First-principles data

Ge2Sn (space group I41/amd) by GGA-PBEsol → bulk modulus 56 GPa
Pt2TeS (space group Fmmm) by GGA-PBEsol (remark: doubtful: the cell and its end members may not have kept one structure) → energy of mixing from PtS and PtTe in the P42/mmc structure 115.4 meV/atom